Calculations on the reaction B-O + HCl → B-Cl + H-O of one molecule with one B-O bond in BPSG oxide with atomic ratios B/Si = 3/14 and P/Si = 2/14 (simulation cell Si₂₈B₆P₄O₇₅) (attack on B with 3 O ligands, at one bond of length 1.37 Å selected for a low TS, leaving O attached to 1 B and 1 Si at 127° relative to the bond) with r2SCAN on r2SCAN+rVV10 geometries (remark: not checked against measurements; the glass is a bond-switching model) yield an energy of the pre-reaction complex relative to the gas-phase molecule and the bare glass of 0.03 eV. Calculations on the reaction O-[C3H9Si]* + HfCp(NMe2)3 → O-Hf(C5H5)(NMe2)2* + [C3H9Si]NMe2 (HfCp(NMe2)3 = (cyclopentadienyl)tris(dimethylamido)hafnium) at a full inhibitor layer of (dimethylamino)trimethylsilane (bound by SiMe3(NMe2) + H* → SiC3H9* + C2H7N; 2.5 per nm²) on a-HfO₂ with a surface OH coverage of 6.7 per nm² (1.19 nm² of surface per supercell) with r2SCAN+rVV10 (remark: not checked against measurements; one patch of a glass that a learned potential made; other bonds change too) yield an adsorbed-product state energy with respect to the isolated reactants of 0.38 eV. With scalar-relativistic PBE0, we obtain for the Ti + Br system (two neutral atoms in free space) (lowest-energy electronic solution found, vs. two non-interacting atoms) (remark: not checked against measurements) an E_int at R = 2 Å of -2.592 eV and an E_int at R = 2.2 Å of -3.824 eV. Calculations on V_O with added F near the a-SiO₂/a-InGaZnO₄ interface (a-InGaZnO₄ side of interface 2, d = 3.1 Å) with HISS (remark: one site in one model; not checked against measurements) yield a F binding energy at fixed charge state q = +1 (free-atom reference, positive = bound) of 5.74 eV and a detachment energy of fluorine as a free atom when the Fermi level lies at the conduction band edge of amorphous InGaZnO₄ of 5.01 eV. With r2SCAN+rVV10, we obtain for rutile TiO2 with 4 Ta for Ti and 1 Ti vacancy in 16 formula units (lowest arrangement found, stress-free, space group F222) (remark: not checked against measurements; the rutile cell can't hold a distortion that may lower it) an effective coordination number (ECN) of tantalum of 5.7, a maximum atomic displacement of Ta relative to its ideal position of 0.20 Å and a maximum atomic displacement of O relative to its ideal position of 0.16 Å. Calculations on a vacancy of N in Si2N2O (Cmc21) (charge 0, spin 1/2, about C1 symmetry, nucleus: Si with 1 O at 1.62 Å and 3 N at 1.72 to 1.73 Å, 3.04 Å from the atom with the most spin) with r2SCAN on HSE06 geometries (remark: a lower, rearranged state exists; the state is in doubt) yield a net spin within the atom's Voronoi cell of 0.009 electrons. With optB88-vdW//rev-vdW-DF2, we obtain for the reaction Ir(EtCp)(cod)* → Ir(cod)* + (EtCp)* on Ir(111) precovered with 0.6 (EtCp) per nm² (1.61 nm² cell, cod: 1,5-cyclooctadiene) (remark: the same calculation in rev-vdW-DF2 missed its lab check on clean surfaces' barriers; a lower path, on which other bonds change too, may exist; any barrier to entering the layer is left out; the saddle is mainly another motion than the bond's breaking) an apparent activation energy relative to the gas-phase reactant of -0.32 eV. Calculations on ZnF* + * → Zn* + F* on Ru(0001), with * a surface site with harmonic transition-state theory on optB88-vdW//rev-vdW-DF2 (remark: the same calculation in rev-vdW-DF2 missed its lab check on barriers) yield a lg(k_fwd/s⁻¹) at 200 °C of 8.7, a lg(k_fwd/s⁻¹) at 300 °C of 9.3, a lg(k_fwd/s⁻¹) at 400 °C of 9.7 and a log10 of the reverse rate constant in s⁻¹ at 300 °C, per site at unit coverages of 11.0. With ωB97X-D3(BJ), we obtain for gaseous AlOCl⁻ (doublet, anion of: chlorooxoaluminium) a Hirshfeld charge q(Al) of 0.10 e, a Hirshfeld charge q(O) of -0.72 e, a Hirshfeld charge q(Cl) of -0.38 e, a Hirshfeld spin density on Al of 0.73, a Hirshfeld spin density on O of 0.16 and a Hirshfeld spin density on Cl of 0.11. With r2SCAN+rVV10, we obtain for one H2O molecule in amorphous Si₄O₅N₂ network (transition-state structure in a ring of 6 Si, 1 N and 5 O atoms at the bottleneck of a single cell, with a closest contact of 1.88 Å (H–O), centered 1.91 Å from the nearest atom in the unperturbed amorphous network) (remark: a learned potential made the glass; for the intact gas, which may also react with the glass) a guest harm. vib. freq. (highest, glass fixed) of 3790 1/cm, a rigid-host harmonic frequency ω of guest mode 2 (in descending order of frequency) of 3690 1/cm, a 3rd highest harmonic vibrational wavenumber of the guest in the rigid glass of 1600 1/cm, an ω_harm of the guest (4th highest mode, fixed host) of 740 1/cm, an ω_harm of the guest (5th highest mode, fixed host) of 600 1/cm and an ω_harm of the guest (6th highest mode, fixed host) of 380 1/cm. Calculations on a lone Au adatom on TiN(111) with a complete NH adlayer where the next N atoms would sit with transition-state theory on r2SCAN+rVV10 (remark: this method missed its lab check on barriers; an idealized termination; only a scale, as the barrier is under 3 kT) yield a hopping rate per path in the easiest direction at 25 °C of 2.6e+11 s⁻¹, a hopping rate per path in the easiest direction at 100 °C of 3.1e+11 s⁻¹, a hopping rate per path in the easiest direction at 250 °C of 3.7e+11 s⁻¹ and a hopping rate per path in the easiest direction at 400 °C of 4.1e+11 s⁻¹. With r2SCAN+rVV10, we obtain for Pca2₁ HfO₂ with 12.5% Bi on cation sites, compensated by vacancies on 3.12% of O sites (zero stress, single Hf₂₈Bi₄O₆₂ SQS, single domain, axis 1 ∥ long axis, axis 3 ∥ P (fluorite reference)) (remark: not checked against measurements) a piezoelectric modulus d33 of -2.3 pm/V, a piezoelectric modulus d31 of -4.5 pm/V, a piezoelectric modulus d32 of -2.3 pm/V, a piezoelectric modulus d15 of -8.1 pm/V, a piezoelectric modulus d24 of 6.8 pm/V and an effective piezoelectric coefficient d33,f of a clamped film along c of -4.42 pm/V.